CCHCCHO(a) → CCHO(a) + CHC(a) on the molybdenum (321) surface; r2SCAN+rVV10//rev-vdW-DF2 (remark: not checked against measurements); reaction energy E_rxn, non-interacting separate adsorbates -0.83 eV
the aqueous cleavage of the B-O bond of B(OH)2-OSi(OH)3 (a cluster model of borosilicate glass) by acetic acid, 3 further explicit waters, etchant at 1 mol/L, associative path; ωB97M-V/C-PCM//B3LYP-D4 (remark: this method missed its lab check); activation free energy at 25 °C (largest rise from the reactants or any earlier minimum) 66.7 kJ mol⁻¹; log10 k (Eyring, per bond, k in s⁻¹, 25 °C, 1 M etchant) 1.1